DFT results

## AlN in Fm-3m, -1.2% biaxial strain in the (001) plane
AM05 results
theoretical band gap: 4.6 eV
experimental value: unstrained AlN (hexagonal): band gap = 6.2 eV (300 K, direct)

## stannite-type Cu2CdGeTe4
rev-vdW-DF2 results
formation energy: -0.1 eV/atom

## PbPtS2Se2 in Imm2
DFT (PBEsol) results
volume: 25 Å³/atom

## Au5Ag in Cmmm, -0.5% uniaxial strain along [010]
EAM (force field) results
energy relative to the unstrained cell: 0.061 meV/atom
uniaxial stress, positive in tension: -0.235 GPa

## TaCuGeSi in P4/nmm
r2SCAN meta-GGA results
resistivity at 300 K: 55 μΩ cm

## CaGe in Cmcm, +3% biaxial strain in the (001) plane
WC results
remark: doubtful
mean Fermi velocity: 3.699 10⁵ m/s

## AlAu in P-6m2, 1 + 1 superlattice
MS2 results
density of states within about 0.4 eV of the Fermi level: 0.324 states/eV per atom

## NiSbAs in Pmn2_1
DFT (PBEsol) results
density of states within about 0.2 eV of the Fermi level: 0.433 states/eV per atom